{"compound": "clean rutile TiO₂ (110) surface", "system": "ordered monolayer of the sulfonic acid C8H18O3S (R-SO3H → RSO3* + H*, R = octyl, H* on a surface anion), packing density 2.61 molecules/nm², 1 per supercell", "method": "rev-vdW-DF2", "remark": "this kind of calculation missed its lab check; sensitive to the slab's thickness", "monolayer thickness (from the uncoated surface's top atom to the molecules', not counting H) [Å]": 6.9}